First-principles data

* CdHgTe2 (Pmn21): PBEsol (remark: without LO-TO splitting) highest zone-center phonon 149 cm-1
* Sn$_{7}$Ge$_{4}$Si (P3m1, no. 156), +2.4% biaxial strain in the (0001) plane, other dimensions held: PBEsol+D3(BJ) density of states within about 0.4 eV of the Fermi level 0.138 states/eV per atom